wurtzite-structure GaN containing 8.33 at.% lithium and 16.7 at.% zirconium relative to total cations (cell and ions relaxed to zero stress, one Ga36Zr8Li4N48 SQS cell, single ferroelectric domain) was studied in HSE06 (remark: not checked against measurements), where its stiffness coefficient C11 equals 284 GPa, its stiffness coefficient C12 equals 123 GPa, its stiffness coefficient C13 equals 103 GPa, its stiffness coefficient C33 equals 247 GPa and its stiffness coefficient C44 equals 79 GPa.
vacancy-compensated Y-doped Pca2₁ HfO2 (Y on 6.25% of cation sites, vacancies on 1.56% of O sites) with the dopants filling adjacent cation planes normal to b in turn (fully relaxed (zero stress), Hf30Y2O63 supercell, single ferroelectric domain, Voigt axes 1 ∥ long lattice vector and 3 ∥ P counted from fluorite) was studied in r2SCAN (remark: not checked against measurements), where its stiffness coefficient C11 equals 365 GPa, its stiffness coefficient C22 equals 393 GPa, its stiffness coefficient C33 equals 388 GPa, its stiffness coefficient C23 equals 125 GPa, its stiffness coefficient C13 equals 104 GPa and its stiffness coefficient C12 equals 139 GPa.
Pca2₁ HfO2 with Sr on 6.25% and Ta on 12.5% of the cation sites (zero stress, single Hf26Ta4Sr2O64 SQS, single domain, axis 1 ∥ long axis, axis 3 ∥ P (fluorite reference)) was studied in r2SCAN+rVV10 (remark: not checked against measurements), where its stiffness coefficient C11 equals 344 GPa, its stiffness coefficient C22 equals 387 GPa, its stiffness coefficient C33 equals 395 GPa, its stiffness coefficient C23 equals 133 GPa, its stiffness coefficient C13 equals 111 GPa and its stiffness coefficient C12 equals 136 GPa.
polar orthorhombic (Pca21) ZrO2 with Ho on 6.25% of the cation sites and compensating vacancies on 1.56% of the O sites (zero stress, single Zr30Ho2O63 SQS, single domain, axis 1 ∥ long axis, axis 3 ∥ P (fluorite reference)) was studied in r2SCAN+rVV10 (remark: not checked against measurements), where its stiffness coefficient C11 equals 358 GPa, its stiffness coefficient C22 equals 373 GPa, its stiffness coefficient C33 equals 368 GPa, its stiffness coefficient C23 equals 124 GPa, its stiffness coefficient C13 equals 112 GPa and its stiffness coefficient C12 equals 145 GPa.
w-ZnO with 4.17% Ce and 4.17% compensating vacancies on the cation sublattice (cell and ions relaxed to zero stress, one Zn44Ce2O48 SQS cell, single ferroelectric domain) was studied in LDA (remark: not checked against measurements), where its stiffness coefficient C11 equals 200 GPa, its stiffness coefficient C12 equals 122 GPa, its stiffness coefficient C13 equals 111 GPa, its stiffness coefficient C33 equals 225 GPa and its stiffness coefficient C44 equals 37 GPa.
Within r2SCAN+rVV10, wurtzite-structure GaN containing 4.17 at.% beryllium and 4.17 at.% germanium relative to total cations (cell and ions relaxed to zero stress, one Ga44Be2Ge2N48 SQS cell, single ferroelectric domain) (remark: not checked against measurements) is found to have a stiffness coefficient C11 of 366 GPa, a stiffness coefficient C12 of 135 GPa, a stiffness coefficient C13 of 97 GPa, a stiffness coefficient C33 of 404 GPa and a stiffness coefficient C44 of 98 GPa.